Compound & Symmetry & System & Functional & Remark & Computed E_gap [eV] \\
\hline
KAuBr3 & - & thin film exposing the (100) face, roughly 11 angstroms thick, using the ordered phase's crystallographic axes, outermost bromine atoms replaced by iodine & HSE & - & 0.86 \\
InGaAlTe4 & No. 82 & - & r2SCAN-L & doubtful: it relaxed to a cell whose proportions differ from the given one's by over 8% & 0.00 \\
WCrB2(1 1 0) slab & No. 109 & 6.4 Å thick & HSE & - & 0.00 \\
CoNiB & Fdd2 & - & HSE & - & 0.00 \\
Zr4FeNiAs2 & No. 6 & - & PBEsol+DMFT & - & 0.00 \\
AgGa2Al3 & C2/m & (010) surface, 8.7 Å film & mBEEF & - & 0.00 \\
ZrMoHfTaC2N2 & C2/m & - & HSE & - & 0.00 \\
Ca2GeS4 & No. 70 & - & LMBJ & - & 3.25 \\
ordered Cu2CdSi0.5Ge0.5Se2Te2 & No. 1 & - & r2SCAN0 & - & 1.86 \\
Au8Sn & I4/mmm & (001) surface, 6.1 Å film & HSE & - & 0.00 \\
ordered Mg0.75Zn0.25Te & No. 8 & - & r²SCAN & - & 2.22 \\
Hf5MoFe4 & P4/mmm & (110) surface, 4.4 Å film & HSE & - & 0.00 \\
Rb4Au2O(0 1 0) slab & No. 12 & 4.3 Å thick & r2SCAN+D3(BJ) & - & 1.50 \\
FeBi2HfO6 & P21/c & (010) surface, 9.0 Å film & HSE & - & 3.00 \\
ordered Si0.5Sn0.5(1 0 0) slab & No. 53 & H-terminated 4.2 Å slab & GGA-PBEsol & - & 1.63 \\
ordered PbSnSe0.5Te0.25S1.25 & No. 71 & - & GGA-PBEsol & - & 0.00 \\
NbV2Ga3F18 & No. 2 & - & HSE & - & 1.06 \\
ScMn3Rh3P4 & P-6m2 & - & OFR2 & - & 0.00 \\
Ge2TeS6 & No. 12 & - & HSE & - & 0.53 \\
Au2Cu8Si(1 0 0) slab & No. 12 & 12.7 Å thick & HISS & - & 0.00 \\
Zr3Ta3SiGe2 & No. 174 & - & GGA-PBEsol & - & 0.00 \\
Ti4Mo3(0001) slab & No. 166 & 12.8 Å thick & HSE & - & 0.00 \\
BaAuIn2Si(1 0 0) slab & No. 107 & 4.6 Å thick & HSE & - & 0.00 \\
Ta3WMo8(0 0 1) slab & No. 71 & 14.3 Å thick & r²SCAN & - & 0.00 \\